First-principles data

Within r2SCAN, Al₂CaSi₂ (P6₃/mmc) is found to have a quadrupole coupling size (Al) of 0.720 MHz, a highest NQR line (Al) of 0.216 MHz, a field gradient Vzz (Si) of 0.60 ×10²¹ V/m² and a field gradient's asymmetry (Si) of 0.00.
Within r2SCAN+U+rVV10, dirubidium tetrachlorochromate (Rb₂CrCl₄) (I4/mmm) is found to have a quadrupole coupling size (Cr) of 15.1 MHz and a highest NQR line (Cr) of 7.56 MHz.
Within r2SCAN, Au₃PdLa₂Si₄ (P-4m2) is found to have a quadrupole coupling size (Pd) of 56.0 MHz and a highest NQR line (Pd) of 16.8 MHz.
Within r2SCAN+rVV10, GaInHgSe₄ (I-4) is found to have a quadrupole coupling size (Ga) of 5.66 MHz, a highest NQR line (Ga) of 2.83 MHz, a field gradient Vzz (Se) of -14.6 ×10²¹ V/m² and a field gradient's asymmetry (Se) of 0.50.
Within r2SCAN, Ni₁₂BaB₆ (R-3m) is found to have a quadrupole coupling size (B) of 0.668 MHz and a highest NQR line (B) of 0.335 MHz.
C₂H₅ClCuO₄ (P2₁/c) was studied in r2SCAN+rVV10, where its quadrupole coupling size (Cl) equals 22.2 MHz and its highest NQR line (Cl) equals 11.8 MHz.
GaInCa₄ (C2/c) was studied in r2SCAN, where its quadrupole coupling size (Ga) equals 38.5 MHz and its highest NQR line (Ga) equals 19.3 MHz.
Within r2SCAN+rVV10, VCrMn₂Te₆ (R3) is found to have a quadrupole coupling size (V) of 1.70 MHz and a highest NQR line (V) of 0.365 MHz.
Within r2SCAN, CrCuNaSe₃ (P2₁/m) is found to have a quadrupole coupling size (Cu) of 18.3 MHz, a highest NQR line (Cu) of 10.0 MHz, a field gradient Vzz (Cr) of 1.26 ×10²¹ V/m², a field gradient's asymmetry (Cr) of 0.19, a quadrupole coupling size (Cr) of 4.58 MHz and a highest NQR line (Cr) of 2.31 MHz.
Within r2SCAN, PdNa₂H₂ (I4/mmm) is found to have a quadrupole coupling size (Pd) of 324 MHz, a highest NQR line (Pd) of 97.2 MHz, a field gradient Vzz (H) of 0.86 ×10²¹ V/m², a field gradient's asymmetry (H) of 0.00, a quadrupole coupling size (H) of 0.060 MHz and a highest NQR line (H) of 0.045 MHz.
Within r2SCAN+U, Pu₂NaKBr₈ (P2/m) is found to have a quadrupole coupling size (Na) of 1.96 MHz and a highest NQR line (Na) of 1.00 MHz.
HfCu₂Bi₂O₄S₂ (I4/mmm) was studied in r2SCAN, where its quadrupole coupling size (S) equals 3.66 MHz and its highest NQR line (S) equals 1.83 MHz.
In₃PdBa (I4mm) was studied in r2SCAN, where its quadrupole coupling size (Pd) equals 13.0 MHz and its highest NQR line (Pd) equals 3.90 MHz.
Within r2SCAN, HfZrZnAl (I-4m2) is found to have a quadrupole coupling size (Zr) of 16.2 MHz, a highest NQR line (Zr) of 4.85 MHz, a field gradient Vzz (Zn) of -3.19 ×10²¹ V/m², a field gradient's asymmetry (Zn) of 0.00, a quadrupole coupling size (Zn) of 9.42 MHz and a highest NQR line (Zn) of 2.83 MHz.
Ti8ZnSb2 (C2/m) was studied in r2SCAN, where its quadrupole coupling size (Sb) equals 80.2 MHz and its highest NQR line (Sb) equals 23.7 MHz.
Within r2SCAN+rVV10, Cu₂NaRb₃P₂ (Pm) is found to have a quadrupole coupling size (Cu) of 54.0 MHz and a highest NQR line (Cu) of 27.0 MHz.